formula  symmetry  case  observed  theory  remark  result
PtWSe4  R-3m  -  -  RPA@r2SCAN  -  energy of formation -0.30 eV per atom
K3Na2AuO2Te  P-4m2  -  -  SevenNet-0 (machine-learned potential)  without LO-TO splitting  top optical phonon 571 cm⁻¹
Al3In3P2N3Sb  Pmm2  -0.5% biaxial strain in the (100) plane  -  r2SCAN  -  volume 18.2 Å³ per atom
SnC  R3m  -  -  r2SCAN  -  hole mass (harmonic mean over directions) 0.236 m_e
Fe5CoNi  Cm  -  -  PBEsol  -  density of states within about 0.2 eV of the Fermi level 0.910 states/eV per atom; spin polarisation near the Fermi level -48.46 %; largest spin moment on one atom 2.567 μB
high-temperature cubic Ni3Sn  -  -  Ni3Sn (P63/mmc): formation enthalpy -97.3 kJ/mol (298 K)  RPA@r2SCAN  doubtful: it includes the strain energy of another functional's geometry  energy of formation -0.19 eV per atom
cesium tribromide  R-3m  -  -  TM  -  volume 57.3 Å³ per atom
Sc2AgGa2  P4/mbm  -  -  HSE06  -  density of states within about 0.2 eV of the Fermi level 0.484 states/eV per atom; shear modulus (Hill average) 57.93 GPa; Young's modulus (Hill average) 141.9 GPa; elastic constant C11 156.4 GPa; elastic constant C12 42.84 GPa; elastic constant C13 62.08 GPa